Cu (Fm-3m), Ru-H pair (Ru on Cu's site and interstitial H), 108-site supercell, 3.20 Å apart, sharing 3 host neighbours, H beside 6 Cu | DFT (r2SCAN) | change in total relaxation volume on association of the two defects 0.0 Å3 | largest shift in position of any host atom 0.05 Å | QTAIM atomic charge q(Ru) -0.26 e | closest Ru-Cu contact 2.54 Å | displacement of Ru from the ideal lattice site 0.04 Å | QTAIM atomic charge q(H) -0.27 e